First-principles data

1. MgSe3Zn2 (space group Imm2, orthorhombic), +4.5% uniaxial strain along [001]: WC hole effective mass mh* harmonically averaged over directions 0.299 m0, E(ε) − E(0) 5.761 meV/atom, σ_uniaxial (tensile > 0) 1.799 GPa
2. AuKLi2O2 (space group Ama2, orthorhombic): vdW-DF-C09 hole effective mass mh* harmonically averaged over directions 0.864 m0, ΔE relative to the I4mm configuration 178.3 meV/atom
3. ordered MgS0.75Te0.25 (space group Pm, monoclinic), +2.25% uniaxial strain along [010]: PBEsol (remark: doubtful) hole effective mass mh* harmonically averaged over directions 0.739 m0
4. HfTiO4 (space group P-4m2): r2SCAN (remark: doubtful) hole effective mass mh* harmonically averaged over directions 1.602 m0
5. O6Pb2TiZr (space group P4/mmm, tetragonal): r2SCAN (remark: doubtful) hole effective mass mh* harmonically averaged over directions 0.483 m0
6. InNaO2 (space group R-3m, rhombohedral): PBEsol (remark: doubtful) hole effective mass mh* harmonically averaged over directions 1.474 m0
7. AlGaIn2O6 (space group P-6m2, hexagonal): PBE hole effective mass mh* harmonically averaged over directions 1.775 m0
8. AlBN2 (space group Pmc21, orthorhombic), +3% uniaxial strain along [100], other dimensions held: LDA (remark: doubtful) hole effective mass mh* harmonically averaged over directions 1.075 m0
9. α-N4Si3 (space group P31c, trigonal), +1.5% biaxial strain in the (0001) plane: PBEsol (remark: doubtful) hole effective mass mh* harmonically averaged over directions 1.293 m0
10. C2SiZr (space group P63mc, hexagonal), -1.2% biaxial strain in the (0001) plane: PBE hole effective mass mh* harmonically averaged over directions 0.619 m0
11. ordered In0.5Al1.5O3 (space group Cm, monoclinic), -1.5% biaxial strain in the (100) plane: PBEsol hole effective mass mh* harmonically averaged over directions 2.961 m0, E(ε) − E(0) 4.498 meV/atom, avg. in-plane stress (+ = tension) -4.396 GPa
12. Al2O6PbSn (space group I-42m, tetragonal): r2SCAN (remark: doubtful) hole effective mass mh* harmonically averaged over directions 0.808 m0
13. ordered Sn0.5Ge0.5Se (space group Pmn21, orthorhombic), -0.8% biaxial strain in the (010) plane: WC (remark: doubtful: the gap is so narrow that the bands may be inverted) hole effective mass mh* harmonically averaged over directions 0.207 m0
14. Ga2InO6Sc (space group R3, rhombohedral), -0.75% biaxial strain in the (0001) plane: LDA (remark: doubtful) hole effective mass mh* harmonically averaged over directions 1.816 m0
15. ordered Sc0.5Al0.5N (space group P3m1, trigonal): PBE hole effective mass mh* harmonically averaged over directions 2.850 m0
16. Mg2O6TiZr (space group Fm-3m, cubic): PBEsol (remark: doubtful) hole effective mass mh* harmonically averaged over directions 1.521 m0